Calculated properties

According to r²SCAN, the IDB* inversion domain boundary on (10-10) in hexagonal AlN (P63mc, No. 186) has an expansion normal to the fault of 0.031 Å.